Ba3O9TiZr2(01-11) surface (No. 164), top layer Zr2TiO6, then Ba3O3, from the bulk band edges
functional: HSE
VBM depth below vacuum: 6.72 eV

AgAsIn2Te2(1 1 6) surface (No. 119), top layer AgAsIn2Te2, then AgAsIn2Te2, from the bulk band edges
functional: r²SCAN+rVV10
VBM depth below vacuum: 5.02 eV

Zr2Ni2InSb (I-42d), (001) surface, ending in 2 Ni over Zr2InSb, from the bulk band edges
functional: r²SCAN
VBM depth below vacuum: 4.48 eV

inverse spinel In2NiS4(1 1 0) surface (No. 74), top layer half a layer of In, then S, from the bulk band edges
functional: r²SCAN
VBM depth below vacuum: 5.40 eV

Ag2W2O7 (P-1), (011) surface, ending in Ag over O, from the bulk band edges
functional: HSE
VBM depth below vacuum: 6.25 eV

MgO6SiTe(10-12) surface (No. 163), top layer 2 O, then O, from the bulk band edges
functional: r²SCAN
VBM depth below vacuum: 8.48 eV

CaCrP2O7 (P-1), (100) surface, ending in O over O, from the bulk band edges
functional: r²SCAN+U
VBM depth below vacuum: 5.75 eV

α-B2O3 (P3121), (01-11) surface, ending in BO2 over O, from the bulk band edges
functional: HSE
VBM depth below vacuum: 9.57 eV